Crystal  Space group  Functional  Mean electron mass [m_e]
antifluorite potassium selenide  Fm-3m  r²SCAN  0.34